formula & case & functional & remark & areal density of contacts from the film's Zr to the electrode's Mo [per nm²] & shortest length of contacts from the film's Zr to the electrode's Mo [Å] & mean length of contacts from the film's Zr to the electrode's Mo [Å] \\
\hline
orthorhombic (Pca2_1) Hf$_{0.5}$Zr$_{0.5}$O$_2$(001) ferroelectric capacitor with Mo(110) electrodes at zero bias & 8 cation planes thick, ordered alloy, bcc Mo strained to fit the film, abrupt single-domain model, polarization counted from cubic fluorite, with Zr in place of all the outermost cations at its top interface, polarized toward the top interface, at the interface that the polarization points away from & r2SCAN+rVV10 & not checked against measurements & 13.9 & 2.95 & 3.43 \\